At the DFT (r2SCAN) level, ScZrRuCo (P4mm) (-2.4% (100) biaxial strain) (remark: without LO-TO splitting) shows a highest optical phonon frequency at Γ of 328 cm^-1.